Calculations on UCoAs2 (P4/nmm) with r2SCAN yield a density of states within about 0.4 eV of the Fermi level of 0.922 states/eV per atom, a spin polarisation near the Fermi level of 42.68 % and a largest spin moment on one atom of 1.681 μB. Calculations on a film, in (0001) orientation, of In3Pt2 (about 11 Å thick, with tin in place of the outermost indium) with HSE06 yield a density of states within about 0.2 eV of the Fermi level of 0.396 states/eV per atom. Calculations on the (1 1 0) surface plane of La2OSe2 (#36) (slab thickness = 12.0 Å) with HSE06 yield an ionization potential of 5.45 eV. With PET-OMat-S (machine-learned potential), we obtain for the (1 1 0) surface plane of In5TiSc4 (#123) (slab thickness = 6.6 Å) a surface energy of 0.95 J/m². Calculations on the (0 0 1) surface plane of inverse trirutile V2WO6 (slab thickness = 8.6 Å) with HSE06 yield an ionization potential of 4.59 eV. Calculations on silicon replacing phosphorus in ordered AlP0.125As0.875 (#146) (1 out of 4) with PBEsol (remark: doubtful: the k-mesh, or the interpolation on it, may be too coarse) yield a net spin moment of the cell of 0.249 μB and a largest spin moment on one atom of 0.038 μB. With rVV10, we obtain for Sn2ZrHf2S10 (#8) a formation energy of -1.17 eV per atom. Calculations on zinc replacing indium (site 1 of 2) in Al5In2As7 (#160) (1 out of 6) with r2SCAN+rVV10 (remark: doubtful: it includes the strain energy of another functional's geometry) yield a substitution energy of 0.52 eV. Calculations on gallium replacing zinc (12-fold site) in Zn3Cu2Sc2 (#12) (1 out of 12) with r2SCAN yield a lattice constant a of 9.116 Å, a lattice constant b of 4.125 Å, a lattice constant c of 6.320 Å, a mean distance from the doped site to its 12 nearest neighbours of 2.817 Å and a change in volume per atom of 0.290 %. Calculations on the (0001) surface plane of AlZn3V3 (#176) (slab thickness = 10.9 Å) with r2SCAN yield a work function of 4.53 eV. With HSE06, we obtain for Zn substituting for Al (site 2 of 3) in In5Al3As8 (Cm) (1 in 6) a calculated widest gap near the Fermi level of 1.006 eV and a calculated gap between filled and empty levels of 0.000 eV. Calculations on Be substituting for Ga in Ga2S2Te (I41md) (1 in 16) with PBEsol (remark: doubtful: the moment doesn't fit the electron count, so bands are partly filled on this k-mesh) yield a net spin moment of the cell of 0.500 μB and a largest spin moment on one atom of 0.147 μB. Calculations on P substituting for O (site 2 of 2) in La3BiO6 (R-3) (1 in 24) with BEEF-vdW yield a net spin moment of the cell of 0.999 μB and a largest spin moment on one atom of 0.317 μB. With MS-B86bl, we obtain for lutetium replacing niobium in B-Nb2O5 (#15) (1 out of 8) a net spin moment of the cell of 2 μB and a largest spin moment on one atom of 0.628 μB. Calculations on FeSeS (#14) with r2SCAN+rVV10 yield a volume of 14.8 Å³ per atom. With HSE06+D3(BJ), we obtain for ordered Hf0.75Ti0.25Bi (#59) (remark: doubtful: it includes the strain energy of another functional's geometry) a formation energy of -0.24 eV per atom.